DFT results

α-cristobalite SiO<sub>2</sub>(101) with single silanols (one OH per surface Si) at 4.9 per nm², reaction Ga-O-H* + Hf(NMe2)4 → Ga-O-Hf(NMe2)3* + HNMe2 (next cycle's ligand exchange; following O-H* + GaMe3 → O-GaMe2* + CH4 and then O-GaMe2* + H2O → O-GaMe(OH)* + CH4 and then O-GaMe(OH)* + H2O → O-Ga(OH)2* + CH4; the grafted Ga is bonded to one O and one OH of the surface), A = 1.63 nm² per surface cell | r2SCAN+rVV10 (remark: this method missed its lab check on barriers; a barrierless path may exist; a lower path may exist; other bonds change too) | energy barrier measured from the start of the path: 0.44 eV | E<sub>TS</sub> − E(separated reactants): -1.65 eV | E<sub>a</sub>,rev (from adsorbed products): 1.38 eV | ΔE‡_overall, largest rise from any state to a subsequent one, desorption step included: 1.70 eV